With GGA-PBEsol, we obtain for AlBP2 (Pmn2_1) (uniaxial strain ε = +0.75% along [100]) a lowest zone-center optical phonon frequency (negative if imaginary) of 87.78 cm^-1, a lattice thermal conductivity at 300 K, averaged over x, y and z of 58.84 W/mK and a lattice thermal conductivity (κxx + κyy + κzz)/3 at 300 K with one isotope per element of 59.64 W/mK.
With GGA-PBEsol, we obtain for Ga2AlBP4 (P3m1) a lowest zone-center optical phonon frequency (negative if imaginary) of 66.93 cm^-1, a lattice thermal conductivity at 300 K, averaged over x, y and z of 21.00 W/mK, a lattice thermal conductivity perpendicular to the c axis at 300 K of 23.11 W/mK, a lattice contribution to the c-axis thermal conductivity at 300 K of 16.80 W/mK and a lattice thermal conductivity (κxx + κyy + κzz)/3 at 300 K with one isotope per element of 21.59 W/mK.
With GGA-PBEsol, we obtain for Mg4CuGa (I422) (+1.5% biaxial strain in the (100) plane) a lowest zone-center optical phonon frequency (negative if imaginary) of 110.2 cm^-1.
Calculations on RbTaSBr4 (C2) with r2SCAN+D3(BJ) yield a lowest zone-center optical phonon frequency (negative if imaginary) of 41.39 cm^-1.
With PET-MAD-S 1.6 (machine-learned potential), we obtain for MgAgGaTe3 (Cm) a lowest zone-center optical phonon frequency (negative if imaginary) of 36.99 cm^-1, a lattice thermal conductivity at 300 K, averaged over x, y and z of 2.816 W/mK and a lattice thermal conductivity (κxx + κyy + κzz)/3 at 300 K with one isotope per element of 2.848 W/mK.
With r²SCAN, we obtain for Ti2CuAl3 (R-3m) (+0.75% (11-20) biaxial strain) a lowest zone-center optical phonon frequency (negative if imaginary) of 122.5 cm^-1.
With GGA-PBEsol, we obtain for CdHgSeTe (R3m) (+1% (0001) biaxial strain) a lowest zone-center optical phonon frequency (negative if imaginary) of 20.48 cm^-1.
Calculations on SrZnO2 (P3121) with vdW-DF-cx yield a lowest zone-center optical phonon frequency (negative if imaginary) of 22.37 cm^-1.
Calculations on Cd4Zn3S5Te2 (R3m) (-0.5% (0001) biaxial strain) with PET-OMat-S+D3(BJ) (machine-learned potential) yield a lowest zone-center optical phonon frequency (negative if imaginary) of 16.02 cm^-1.
With LDA, we obtain for MgAuIn (F-43m) a lowest zone-center optical phonon frequency (negative if imaginary) of 134.8 cm^-1.
Calculations on Y2Ir2Ga (Immm) with SevenNet-0 (machine-learned potential) yield a lowest zone-center optical phonon frequency (negative if imaginary) of 76.31 cm^-1.
Calculations on Ga2SeI4 (I4/mmm) with optB88-vdW yield a lowest zone-center optical phonon frequency (negative if imaginary) of -45.81 cm^-1.
Calculations on BaCaAsBr (R-3m) with r²SCAN yield a lowest zone-center optical phonon frequency (negative if imaginary) of 46.29 cm^-1, a lattice thermal conductivity at 300 K, averaged over x, y and z of 0.898 W/mK, a lattice thermal conductivity perpendicular to the c axis at 300 K of 0.941 W/mK, a lattice contribution to the c-axis thermal conductivity at 300 K of 0.814 W/mK and a lattice thermal conductivity (κxx + κyy + κzz)/3 at 300 K with one isotope per element of 0.900 W/mK.
With PET-OMAD-S (machine-learned potential), we obtain for L12 Ag3In a lowest zone-center optical phonon frequency (negative if imaginary) of 89.66 cm^-1.
With PET-OMAD-S (machine-learned potential), we obtain for Sb3Se2 (R-3m) (on the lattice of Sb3Te2) (remark: doubtful: it relaxed to a cell whose proportions differ from the given one's by over 8%) a lowest zone-center optical phonon frequency (negative if imaginary) of 25.08 cm^-1.
With HSE, we obtain for YAuCu (I4mm) a lowest zone-center optical phonon frequency (negative if imaginary) of 90.21 cm^-1.
Calculations on Ru2Ge (P-62m) with GGA-PBEsol yield a lowest zone-center optical phonon frequency (negative if imaginary) of 61.69 cm^-1.
Calculations on AlB2-type MgB2 (uniaxial strain ε = +1.5% along [11-20]) with LDA yield a lowest zone-center optical phonon frequency (negative if imaginary) of 340.5 cm^-1.
With PET-OMat-S (machine-learned potential), we obtain for Ti2NiH2 (I4/mmm) a lowest zone-center optical phonon frequency (negative if imaginary) of 166.4 cm^-1.
With GGA-PBEsol, we obtain for ordered Mg0.5Hg0.5O (P6_3/mmc) (remark: doubtful: two programs disagree under PBEsol) a lowest zone-center optical phonon frequency (negative if imaginary) of 33.11 cm^-1.
With r²SCAN, we obtain for MgLuZn (P-62m) (lattice fixed to that of MgLaZn) a lowest zone-center optical phonon frequency (negative if imaginary) of 59.81 cm^-1.
Calculations on Ag2CdSiSe3Te (Cm) (-1.5% biaxial strain in the (100) plane) with GGA-PBEsol yield a lowest zone-center optical phonon frequency (negative if imaginary) of 20.84 cm^-1.
Calculations on inverse perovskite La3InO with HSE yield a lowest zone-center optical phonon frequency (negative if imaginary) of 87.70 cm^-1.
Calculations on Hf4Nb4InGa (Cmmm) with GGA-PBEsol yield a lowest zone-center optical phonon frequency (negative if imaginary) of 67.46 cm^-1.
Calculations on D022 TaNi3 (I4/mmm) with BEEF-vdW yield a lowest zone-center optical phonon frequency (negative if imaginary) of 156.4 cm^-1.
Calculations on Ti3MoAl4 (C2) with GGA-PBEsol yield a lowest zone-center optical phonon frequency (negative if imaginary) of 36.35 cm^-1.
Calculations on MnFe7 (Fm-3m) (lattice fixed to that of MnNi7) with r²SCAN yield a lowest zone-center optical phonon frequency (negative if imaginary) of 132.8 cm^-1.
With PET-OMAD-S (machine-learned potential), we obtain for Pt5Au (P4/mmm) (at 5 GPa) a lowest zone-center optical phonon frequency (negative if imaginary) of 45.91 cm^-1.
Calculations on Ba2ScO3Cl (P4/nmm) with r2SCAN+D3(BJ) yield a lowest zone-center optical phonon frequency (negative if imaginary) of 43.39 cm^-1, an average electronic part of the relative permittivity of 3.792, a long-wavelength index of refraction (isotropic average) of 1.947 and an optical birefringence (extraordinary minus ordinary) of -0.006.
With r²SCAN, we obtain for AgCd2InS4 (I-42m) (-4.5% biaxial strain in the (001) plane, other dimensions held) a lowest zone-center optical phonon frequency (negative if imaginary) of 10.05 cm^-1, an average electronic part of the relative permittivity of 6.014 and a long-wavelength index of refraction (isotropic average) of 2.452.
Calculations on Ni2GeO6 (C2/m) (lattice fixed to that of Pd2GeO6) with rVV10 yield a lowest zone-center optical phonon frequency (negative if imaginary) of 128.7 cm^-1.
With r²SCAN, we obtain for Pd2CuSn4 (R-3m) a lowest zone-center optical phonon frequency (negative if imaginary) of 50.47 cm^-1.